Q: What does HSE06 give for a (100)-oriented surface of intermetallic NbIr [Pmma, no. 51] (13.7 Å film)?
A: The calculated electronic band gap is 0.00 eV.
In experiments on bulk NbIr (phase not stated), the band gap is 0 eV (a metal, no gap).

Q: What does r²SCAN give for intermetallic CoNi$_{4}$ [I4/m, no. 87]?
A: The calculated electronic band gap is 0.00 eV.